Simulation summary

crystal, system, theory, remark, average defect-induced change in the initial-state O 1s binding energy of the same atoms [eV]
melt-quenched amorphous InGaZnO₄ (quench rate 3 K/ps), "13 O atoms (those within 4 Å of the defect) at interstitial H (charge -1; as H on metal; nearest metals Zn at 1.6 Å, Ga at 2.0 Å, Zn at 2.2 Å, Zn at 2.8 Å and Ga at 2.9 Å)", DFT-r2SCAN, "not checked against measurements; a learned potential made the glass; usually not the lowest form at this charge; without the cell's charged background, about 0.2 eV higher per unit of positive charge", -0.02